First-principles data

Within r²SCAN, a monoclinic PtNi3(010) slab (No. 12) (film thickness 3.9 Å) is found to have an electronic density of states near the Fermi level (within about 0.2 eV) of 1.147 states/eV per atom, a near-EF spin polarization of -75.40 % and a largest on-site spin moment of 0.939 μB.
Within optPBE-vdW, rhombohedral Zr3O (No. 167) is found to have an electronic density of states near the Fermi level (within about 0.2 eV) of 0.453 states/eV per atom.